First-principles data

Formula	Space group	Method	Result	measured
Ca$_{2}$Ga$_{4}$Mg$_{3}$	Cmce	r2SCAN	mean Bader charge on calcium atoms 1.32 e; mean Bader charge on magnesium atoms 1.39 e; mean Bader charge on gallium atoms -1.71 e	-
S$_{5}$SnSr$_{2}$	P2$_{1}$2$_{1}$2	r2SCAN	shear modulus 27.7 GPa; modulus of elasticity in tension 69.4 GPa; Poisson's ratio 0.25; density ρ 3.95 g/cm^3; bulk modulus (K) 46.8 GPa; universal elastic anisotropy index 0.22	S5SnSr2 (orthorhombic): density = 4 g/cm³ (X-ray density)
YAu6In2	C2/m	r2SCAN	unscreened intraband plasma energy 4.92 eV; lowest of the three principal unscreened plasma energies 4.60 eV; position of the lowest plasmon resonance 10.32 eV; localized surface plasmon resonance quality factor −ε$_{1}$/ε$_{2}$ at 633 nm 0.77; solar absorptivity of the opaque material 30 %; fraction of daylight transmitted by a 10-nm-thick film 23 %	-
Mg$_{3}$RhSn$_{2}$	Immm	r2SCAN	intraband plasma frequency 5.34 eV; √⟨v_F²⟩ 7.75 ×10⁵ m/s; interconnect figure of merit ρλ 14.3 ×10⁻¹⁶ Ω m²; lowest plasma frequency ω$_{p}$ 3.39 eV; max. plasma freq. 6.51 eV; ρλ product along the best axis 10.2 ×10⁻¹⁶ Ω m²	-
AgBr$_{6}$EuFr$_{2}$	Fm$\bar{3}$m	r²SCAN+rVV10	principal EFG component V$_{zz}$ at the Fr site -0.37 ×10²¹ V/m²; EFG asymmetry parameter η at the Fr site 0.00; principal EFG component V$_{zz}$ at the Ag site -0.30 ×10²¹ V/m²; EFG asymmetry parameter η at the Ag site 0.00; principal EFG component V$_{zz}$ at the Br site 15.7 ×10²¹ V/m²; EFG asymmetry parameter η at the Br site 0.05	-
ZrMnNi6	P4/mmm	r2SCAN	average interband ε₂ between 800 and 2500 nm 38	-
KSr2Cd2Sb3	Pnma	r²SCAN+rVV10	principal EFG component V$_{zz}$ at the K site 2.07 ×10²¹ V/m²; EFG asymmetry parameter η at the K site 0.48; K quadrupolar coupling magnitude 3.02 MHz; position of the highest-frequency peak in the potassium NQR spectrum 1.57 MHz	-
ErPtF7	P2_1/c	r2SCAN	elastic constant C$_{46}$ -22.4 GPa	-
CaIn$_{2}$	Imma	r2SCAN	imaginary part of the interband dielectric function at 0.5 eV 42; imaginary part of the interband dielectric function at 0.75 eV 34; imaginary part of the interband dielectric function at 1 eV 28; imaginary part of the interband dielectric function at 1.25 eV 27; imaginary part of the interband dielectric function at 1.5 eV 26; imaginary part of the interband dielectric function at 2 eV 30	-
K$_{2}$MoO$_{9}$P$_{2}$	C2/c	r²SCAN shifted to the HSE06 gap	direct absorption onset at α = 1 μm⁻¹ 4.53 eV; computed offset of the absorption onset above the band gap 0.00 eV; direct absorption onset at α = 10 μm⁻¹ 4.64 eV; coefficient of direct absorption for 589 nm light 0.00 per μm; ideal PCE at 0.5 μm absorber thickness (direct transitions only) 0.0 %	-
NiPd$_{2}$Y$_{3}$	P2$_{1}$/m	r2SCAN	unscreened intraband plasma energy 3.32 eV; lowest of the three principal unscreened plasma energies 2.76 eV; position of the lowest plasmon resonance 11.53 eV; localized surface plasmon resonance quality factor −ε$_{1}$/ε$_{2}$ at 633 nm 0.20; solar absorptivity of the opaque material 42 %; fraction of daylight transmitted by a 10-nm-thick film 30 %	-
AuLa$_{2}$O$_{2}$	I4/mmm	r2SCAN	5d-projected electron count per La site in the occupied bands 1.4; barycentre of the filled part of the La 5d band referenced to the Fermi energy -4.52 eV; 4f-projected electron count per La site in the occupied bands 0.2; barycentre of the filled part of the La 4f band referenced to the Fermi energy -4.18 eV; 5d-projected electron count per Au site in the occupied bands 9.7; barycentre of the filled part of the Au 5d band referenced to the Fermi energy -4.41 eV	-
PtTiZn$_{2}$	F$\bar{4}$3m	r2SCAN	shear modulus 33.3 GPa; modulus of elasticity in tension 93.4 GPa; Poisson's ratio 0.40; density ρ 10.7 g/cm^3; bulk modulus (K) 162 GPa; universal elastic anisotropy index 21	-
Fe$_{4}$GaSb$_{12}$	Im$\bar{3}$	r2SCAN	principal EFG component V$_{zz}$ at the Fe site 6.08 ×10²¹ V/m²; EFG asymmetry parameter η at the Fe site 0.00; principal EFG component V$_{zz}$ at the Ga site 0.00 ×10²¹ V/m²; principal EFG component V$_{zz}$ at the Sb site -19.1 ×10²¹ V/m²; EFG asymmetry parameter η at the Sb site 0.65; Sb quadrupolar coupling magnitude 251 MHz	-
C3HO6Tb	Pnma	r²SCAN+rVV10	mean Bader charge on terbium atoms 2.32 e; mean Bader charge on hydrogen atoms 0.15 e; mean Bader charge on carbon atoms 1.73 e; mean Bader charge on oxygen atoms -1.28 e	-
IrO$_{6}$SnSr$_{2}$	P2$_{1}$/c	r2SCAN	2p-projected electron count per O site in the occupied bands 5.1; DOS-weighted average of E − E$_{VBM}$ over occupied O 2p states -3.72 eV	-